Computed values

Crystal; Space group; Functional; Result
Ba12RhPd5; C2/m; r²SCAN+rVV10; "mean Bader charge on barium atoms 0.82 e; mean Bader charge on rhodium atoms -1.81 e; mean Bader charge on palladium atoms -1.60 e"
MgRuBi; P4/nmm; r2SCAN meta-GGA; "mean Bader charge on magnesium atoms 1.56 e; mean Bader charge on ruthenium atoms -1.08 e; mean Bader charge on bismuth atoms -0.47 e"